Simulation summary

| formula | system | functional | remark | result |
|---|---|---|---|---|
| aqueous reaction with reactants H2O and GeF3(GeH3) and products GeH4 and GeF3(OH) | in pure water, 1 M undissociated molecules, continuum solvation only | LC-ωPBE-D3(BJ)/SMD//B3LYP-D4 | checked against only a few measurements | Gibbs energy of reaction at 25 °C 27.6 kJ/mol |
| aqueous reaction with reactants H2O2 and SiH2(SiH3)2 and products SiH2(OOH)(SiH3) and SiH4 | in pure water, 1 M undissociated molecules, continuum solvation only | PBE0-D3(BJ)/SMD//B3LYP-D4 | checked against only a few measurements | Gibbs energy of reaction at 25 °C -34.0 kJ/mol |
| aqueous-phase reaction of Si(OH)(NH2)2(OSiH3) with H3PO4 to form Si(OH)(NH2)2(OP(O)(OH)2) and SiH3(OH) | in pure water, 1 M undissociated molecules, continuum solvation only | PBE0-D3(BJ)/SMD//B3LYP-D4 | checked against only a few measurements | Gibbs energy of reaction at 25 °C -21.1 kJ/mol |
| aqueous reaction with reactants HF and SiF2(OH)(SiH3) and products SiF3(OH) and SiH4 | in pure water, 1 M undissociated molecules, continuum solvation only | ωB97M-V/C-PCM//B3LYP-D4 | checked against only a few measurements | Gibbs energy of reaction at 25 °C -145.9 kJ/mol |
| aqueous reaction with reactants Si(NH2)3(NHSiH3) and H2O2 and products SiH3(NH2) and Si(NH2)3(OOH) | in pure water, 1 M undissociated molecules, continuum solvation only | PBE0-D3(BJ)/SMD//B3LYP-D4 | checked against only a few measurements | Gibbs energy of reaction at 25 °C -21.9 kJ/mol |
| aqueous reaction HF + [Si(OH)3(OGa(OH)3)]⁻ → Si(OH)4 + [GaF(OH)3]⁻ | in pure water, 1 M undissociated molecules, continuum solvation only | ωB97M-V/SMD//B3LYP-D4 | checked against only a few measurements; the continuum hydrates HF too weakly; continuum solvation is poor at so high a charge | Gibbs energy of reaction at 25 °C -33.8 kJ/mol; electronic energy of reaction -15.7 kJ/mol |
| aqueous reaction with reactants CH3C(O)OOH and SiF3(GeH3) and products CH3COOH and SiF3(OGeH3) | in pure water, 1 M undissociated molecules, continuum solvation only | PBE0-D3(BJ)/SMD//B3LYP-D4 | checked against only a few measurements | Gibbs energy of reaction at 25 °C -450.4 kJ/mol |
| aqueous reaction that forms 2 mol of Nb(O)(OH)3 from 1 mol each of H2O and Nb(O)(OH)2(ONb(O)(OH)2) | in pure water, 1 M undissociated molecules, continuum solvation only | ωB97M-V/SMD//B3LYP-D4 | checked against only a few measurements | Gibbs energy of reaction at 25 °C 4.1 kJ/mol; electronic energy of reaction 26.4 kJ/mol |
| the aqueous reaction HCl + GeH2(GeH3)2 → GeH2Cl(GeH3) + GeH4 | undissociated molecules at 1 mol/L in pure water, no explicit solvent | DLPNO-CCSD(T)/CBS//B3LYP-D4 plus ωB97M-V/SMD solvation | checked against only a few measurements | Gibbs energy of reaction at 25 °C -39.1 kJ/mol |
| the aqueous reaction HF + Y(OH)2(OYCl2(H2O))(H2O) → YFCl2(H2O) + Y(OH)3(H2O) | undissociated molecules at 1 mol/L in pure water, no explicit solvent | r²SCAN-D4/SMD//B3LYP-D4 | checked against only a few measurements; the continuum hydrates HF too weakly | Gibbs energy of reaction at 25 °C -23.4 kJ/mol |
| aqueous reaction H2SO4 + Sn(OH)2(CH3)(OSn(OH)2(CH3)) → Sn(OH)3(CH3) + Sn(OH)2(CH3)(OS(O)2(OH)) | in pure water, 1 M undissociated molecules, continuum solvation only | LC-ωPBE-D3(BJ)/SMD//B3LYP-D4 | checked against only a few measurements | Gibbs energy of reaction at 25 °C -46.8 kJ/mol |
| the aqueous reaction CH3C(O)OOH + Si(OH)(SiH3)3 → CH3COOH + Si(OH)(SiH3)2(OSiH3) | undissociated molecules at 1 mol/L in pure water, no explicit solvent | ωB97M-V/C-PCM//B3LYP-D4 | checked against only a few measurements | Gibbs energy of reaction at 25 °C -520.9 kJ/mol |
| aqueous reaction with reactants HF and SiH(OH)(NH2)(SiH3) and products SiF(OH)(NH2)(SiH3) and H2 | in pure water, 1 M undissociated molecules, continuum solvation only | ωB97M-V/C-PCM//B3LYP-D4 | checked against only a few measurements | Gibbs energy of reaction at 25 °C -130.3 kJ/mol |
| the aqueous reaction H2O + Sn(OH)3(OIn(OH)2(H2O)) → In(OH)3(H2O) + Sn(OH)4 | undissociated molecules at 1 mol/L in pure water, no explicit solvent | LC-ωPBE-D3(BJ)/SMD//B3LYP-D4 | checked against only a few measurements | Gibbs energy of reaction at 25 °C -0.6 kJ/mol |
| reaction Si(NH2)3(NHSiF3) + H3PO4 → SiF3(NH2) + Si(NH2)3(OP(O)(OH)2) in water | in pure water, 1 M undissociated molecules, continuum solvation only | PBE0-D3(BJ)/SMD//B3LYP-D4 | checked against only a few measurements | Gibbs energy of reaction at 25 °C -75.8 kJ/mol |
| aqueous reaction with reactants H2O2 and Si(OH)(PH2)(SiH3)2 and products H2O and Si(OH)(PH2)(SiH3)(OSiH3) | in pure water, 1 M undissociated molecules, continuum solvation only | PBE0-D3(BJ)/SMD//B3LYP-D4 | checked against only a few measurements | Gibbs energy of reaction at 25 °C -497.8 kJ/mol |
| the aqueous reaction CH3C(O)OOH + GeH4 → CH3COOH + GeH3(OH) | undissociated molecules at 1 mol/L in pure water, no explicit solvent | LC-ωPBE-D3(BJ)/SMD//B3LYP-D4 | checked against only a few measurements | Gibbs energy of reaction at 25 °C -361.1 kJ/mol |
| aqueous reaction with reactants H2O2 and GeHF2(SiH3) and products H2O and GeF2(OH)(SiH3) | in pure water, 1 M undissociated molecules, continuum solvation only | r²SCAN-D4/SMD//B3LYP-D4 | checked against only a few measurements | Gibbs energy of reaction at 25 °C -381.1 kJ/mol |
| aqueous reaction with reactants CH3C(O)OOH and SiF(OH)2(SiH3) and products CH3COOH and SiF(OH)2(OSiH3) | in pure water, 1 M undissociated molecules, continuum solvation only | ωB97M-V/C-PCM//B3LYP-D4 | checked against only a few measurements | Gibbs energy of reaction at 25 °C -548.0 kJ/mol |
| the aqueous reaction H2O2 + Y(OH)2(OYF2(H2O))(H2O) → YF2(OOH)(H2O) + Y(OH)3(H2O) | undissociated molecules at 1 mol/L in pure water, no explicit solvent | r²SCAN-D4/SMD//B3LYP-D4 | checked against only a few measurements | Gibbs energy of reaction at 25 °C 21.4 kJ/mol |
| reaction Si(NH2)3(N(SiH3)2) + H2O2 → Si(NH2)3(OOH) + SiH3(NHSiH3) in aqueous solution | in pure water, 1 M undissociated molecules, continuum solvation only | PBE0-D3(BJ)/SMD//B3LYP-D4 | checked against only a few measurements | Gibbs energy of reaction at 25 °C -21.2 kJ/mol |
| aqueous reaction with reactants HF and SiH3(GeH3) and products SiH2F(GeH3) and H2 | in pure water, 1 M undissociated molecules, continuum solvation only | PBE0-D3(BJ)/SMD//B3LYP-D4 | checked against only a few measurements; the continuum hydrates HF too weakly | Gibbs energy of reaction at 25 °C -72.0 kJ/mol |
| reaction HF + Nb(O)(OH)2(NHNb(O)(OH)2) → Nb(O)(OH)2(NH2) + Nb(O)F(OH)2 in aqueous solution | in pure water, 1 M undissociated molecules, continuum solvation only | ωB97M-V/SMD//B3LYP-D4 | checked against only a few measurements; the continuum hydrates HF too weakly | Gibbs energy of reaction at 25 °C -97.3 kJ/mol; electronic energy of reaction -96.0 kJ/mol |
| aqueous reaction with reactants H2O and SiCl(OSiH3)3 and products HCl and Si(OH)(OSiH3)3 | in pure water, 1 M undissociated molecules, continuum solvation only | LC-ωPBE-D3(BJ)/SMD//B3LYP-D4 | checked against only a few measurements | Gibbs energy of reaction at 25 °C -7.4 kJ/mol |
| aqueous reaction with reactants CH3C(O)OOH and Ge(OH)2(SiH3)2 and products CH3COOH and Ge(OH)2(SiH3)(OSiH3) | in pure water, 1 M undissociated molecules, continuum solvation only | ωB97M-V/SMD//B3LYP-D4 | checked against only a few measurements | Gibbs energy of reaction at 25 °C -459.9 kJ/mol; electronic energy of reaction -467.0 kJ/mol |
| aqueous reaction with reactants H2O2 and Si(OH)2(GeH3)2 and products Si(OH)2(OOH)(GeH3) and GeH4 | in pure water, 1 M undissociated molecules, continuum solvation only | ωB97M-V/SMD//B3LYP-D4 | checked against only a few measurements | Gibbs energy of reaction at 25 °C -86.6 kJ/mol; electronic energy of reaction -83.5 kJ/mol |
| aqueous reaction HF + H10Si5 (SMILES [SiH2]1[SiH2][SiH2][SiH2][SiH2]1) → SiH2F(SiH2SiH2SiH2SiH3) | in pure water, 1 M undissociated molecules, continuum solvation only | LC-ωPBE-D3(BJ)/SMD//B3LYP-D4 | checked against only a few measurements; the continuum hydrates HF too weakly | Gibbs energy of reaction at 25 °C -72.8 kJ/mol |
| reaction between HCl and Zn(OH)(OGa(OH)2(H2O))(H2O)2 in water yielding GaCl(OH)2(H2O) and Zn(OH)2(H2O)2 | in pure water, 1 M undissociated molecules, continuum solvation only | PBE0-D3(BJ)/SMD//B3LYP-D4 | checked against only a few measurements | Gibbs energy of reaction at 25 °C 2.3 kJ/mol |
| reaction between H2O2 and Zn(OH)(OGa(OH)2(H2O))(H2O)2 in water yielding Ga(OH)2(OOH)(H2O) and Zn(OH)2(H2O)2 | in pure water, 1 M undissociated molecules, continuum solvation only | ωB97M-V/SMD//B3LYP-D4 | checked against only a few measurements | Gibbs energy of reaction at 25 °C 74.7 kJ/mol; electronic energy of reaction 103.4 kJ/mol |
| aqueous reaction with reactants CH3C(O)OOH and SiH(OH)(SiH3)(SnH3) and products CH3COOH and Si(OH)2(SiH3)(SnH3) | in pure water, 1 M undissociated molecules, continuum solvation only | r²SCAN-D4/SMD//B3LYP-D4 | checked against only a few measurements | Gibbs energy of reaction at 25 °C -420.4 kJ/mol |
| aqueous reaction with reactants HF and GeH2(OH)(GeH3) and products GeH4 and GeH2F(OH) | in pure water, 1 M undissociated molecules, continuum solvation only | ωB97M-V/C-PCM//B3LYP-D4 | checked against only a few measurements | Gibbs energy of reaction at 25 °C -48.2 kJ/mol |
| the aqueous reaction HF + SiF2(NH2)(N(SiH3)2) → SiF3(NH2) + SiH3(NHSiH3) | undissociated molecules at 1 mol/L in pure water, no explicit solvent | LC-ωPBE-D3(BJ)/SMD//B3LYP-D4 | checked against only a few measurements; the continuum hydrates HF too weakly | Gibbs energy of reaction at 25 °C -59.6 kJ/mol |